Crystal, Space group, Functional, Result
Hf2Mn, Cmcm, r2SCAN meta-GGA, net magnetization 1.09 μB/atom
C₄H₆S₄, P2₁/c, r2SCAN+rVV10, conduction-band density-of-states effective mass 2.6 m_0; effective density of states in the conduction band at 300 K 1.1e+20 per cm³; spacing of the two lowest CBs 0.00 eV; m_h 3.0 m_0; density of states effective mass of holes 4.6 m_0; effective DOS N_v (T = 300 K) 2.5e+20 per cm³